Within r2SCAN+rVV10, the reaction Si-O + H2 → Si-H + H-O of one molecule with one Si-O bond in amorphous silicon oxyfluoride (SiOF) whose F atomic fraction is 7% (represented by Si36F8O68) (at one 1.62 Å bond picked for a low transition state, with the attacked Si bonded to 1 F and 3 O, and the leaving O to 2 Si at an angle of 122° to the bond, at the transition state) (remark: the glass is a bond-switching model) is found to have a QTAIM charge of the attacked Si center of 3.22 e, a Bader charge q(O) of the leaving atom of -1.54 e, a QTAIM charge of the molecule's attacking H atom of -0.57 e and a Bader charge on the transferred H atom of 0.54 e.

Br atom elimination from CFClBr upon gas-phase electron capture to leave the CFCl⁻ anion was studied in B2GP-PLYP-D3(BJ)//ωB97X-D3(BJ) (remark: not checked against measurements), where its 0 K thermochemical threshold energy equals 0.81 eV.

CH2-for-S substitution in a suspended 2H-MoS2 monolayer was studied in rev-vdW-DF2 (remark: not checked against measurements), where its formation energy when neutral (from graphite, H2 gas and α-S) equals 2.19 eV.

Within HSE06-D3//r2SCAN+rVV10, HBr adsorbed on the clean p(2×2) Si0.5Ge0.5(100) surface with buckled dimers (coverage 0.82 per nm², reacted: split into Br (on Si) and H (on Ge), 1 Br-H bond opened) (remark: the same calculation in r2SCAN+rVV10 missed its lab check; one random arrangement of the alloy; other products may be lower) is found to have a reactive chemisorption energy, gas-phase reference (negative = exothermic) of -2.52 eV.

Within transition-state theory on rev-vdW-DF2//r2SCAN+rVV10, the reaction O-H* + MoCp2H2 → O-MoH(C5H5)2* + H2 (MoCp2H2 = bis(cyclopentadienyl)dihydridomolybdenum) on methylated a-SiO2 slab modeling SiOCH, bearing 2.8 Si-CH3 groups and 1.4 OH groups per nm² (in-plane cell area 1.45 nm², pressure of the gas 10 Pa) (remark: this method missed its lab check on sticking probabilities; one patch of a glass that a learned potential made; the slab may have a lower form; with estimated vibrations) is found to have a log10 of the net rate per site in s⁻¹ at 150 °C, ignoring competing reactions of -13.5, a log10 of the net rate per site in s⁻¹ at 250 °C, ignoring competing reactions of -11.1, a log10 of the net rate per site in s⁻¹ at 350 °C, ignoring competing reactions of -9.4 and a log10 of the net rate per site in s⁻¹ at 450 °C, ignoring competing reactions of -8.2.

An O atom (bonded to 1 In and 2 Ga at 1.82 to 2.27 Å) in amorphous InGaZnO_x (In/Ga/Zn molar ratio 1/1/2) (quenched structure 5, no defects) was studied in LAK on r2SCAN geometries (remark: such values missed their lab check; a learned potential made the glass), where its ¹⁷O C_Q equals 3.72 MHz.

An O atom (of a hydroxyl; neighbours Ga at 2.02 Å (which has 6 O), In at 2.23 Å (5 O), In at 2.48 Å (5 O); H at 0.981 Å; 0.98 Å from the defect) at interstitial H (charge +1; as a hydroxyl; nearest metals In at 2.3 Å, Ga at 2.4 Å, In at 2.5 Å, Ga at 2.6 Å and Ga at 2.9 Å) in non-crystalline InGaZnO4 (smeared by 1 eV, energy axis anchored to the peak position measured for ZnO) was studied in r2SCAN with a full core hole (remark: not checked against measurements; a learned potential made the glass), where its maximum cross-section σ_max of the 1st of 3 O K-edge absorption peaks equals 0.60 Mb, its maximum cross-section σ_max of O K-edge absorption peak 2 of 3 equals 1.81 Mb and its O K-edge NEXAFS cross section at the 3rd of 3 maxima equals 1.18 Mb.

Within rev-vdW-DF2, CH3N(CH2)CH3 on the Al/Ir-terminated (110) surface of IrAl (remark: this method missed its lab check) is found to have a reaction energy to form it from the gases CH4, NH3 and H2 of 1.83 eV.

An N atom (in C6H18HfN3; bonded to 2 C and Hf, and to W of the surface; one of 2 alike) of the adsorbed product of the step Hf(NMe2)4 → Hf(NMe2)3* + NMe2* on bare (110)-oriented tungsten surface (adsorbate coverage of 0.88 per nm²) was studied in r2SCAN ΔSCF on r2SCAN+rVV10 geometries (remark: its lab check passed, but had no case like this; the product may have lower forms), where its Fermi-referenced N 1s XPS binding energy calibrated to a single measured peak equals 398.66 eV.

One HF molecule in porous organosilica glass (SiCOH) with Me/Si = 2/3 (simulation cell: Si27C18O45H54) (static, min.-energy site, 1 cell, d(center–nearest atom) = 2.24 Å in pristine glass, min. contact d(H···O) = 1.64 Å) was studied in r2SCAN+rVV10 (remark: the glass is a bond-switching model), where its harmonic wavenumber ν̃ of the highest-frequency guest mode in a rigid glass matrix equals 3420 cm-1, its 2nd highest harmonic vibrational wavenumber of the guest in the rigid glass equals 840 cm-1, its rigid-host harmonic frequency ω of guest mode 3 (in descending order of frequency) equals 710 cm-1, its ω_harm of the guest (4th highest mode, fixed host) equals 190 cm-1, its ω_harm of the guest (5th highest mode, fixed host) equals 90 cm-1 and its ω_harm of the guest (6th highest mode, fixed host) equals 50 cm-1.

Within r2SCAN+rVV10, N2O adsorbed on hydroxylated monoclinic HfO2(-111), with 2.3 terminal OH, 2.3 bridging OH and 2.3 H2O per nm² (0.76 intact molecules per nm²) (remark: not checked against measurements) is found to have a binding energy to the surface (negative if bound) of -0.52 eV.

Within r2SCAN meta-GGA, an α-In2Se3-structured In2S3 single layer (at -4% biaxial strain, in a form that is polar, but stacked as AbBaC, on the polar form's lattice) (remark: not checked against measurements) is found to have a relative energy with respect to the polar structure of 8.94 meV per 5-atom cell.

Within rev-vdW-DF2//r2SCAN+rVV10, the reaction Al* + F* + CF3COOH(g) → Al(CF3COO)* + HF(g) at a top Al atom (originally bonded to 3 O and 3 F) on fluorinated α-Al2O3(0001), with 15.3 F per nm² (1.37 nm² cell) (remark: not checked against measurements) is found to have a ligand-uptake reaction energy of 0.87 eV.

Within RPBE//r2SCAN+rVV10, a full inhibitor layer of butylsilane (bound by SiH3(nBu) → SiC4H10* + H2) on Ru (0001), bare (supercell area 1.57 nm², surface density 6.3 molecules per nm²) (remark: r2SCAN+rVV10 missed its lab check on layers' densities and losses; some protons have moved) is found to have a mean reaction energy per molecule of -0.58 eV and a reaction energy for returning the most weakly bound molecule to the layer of 1.28 eV.

the gas-phase dissociative ionization e⁻ + SiMeI2 → SiI2 + CH3⁺ + 2 e⁻ was studied in r2SCAN-D4//ωB97X-D3(BJ) (remark: not checked against measurements), where its 0 K thermochemical threshold energy equals 12.32 eV.

the elementary step CH2C(O)CCHCHC* + O* → CHC(O)CCHCHC* + OH* on Rh(211) was studied in RPBE//rev-vdW-DF2 (remark: not checked against measurements), where its reaction energy for separately adsorbed reactants and products equals 0.04 eV.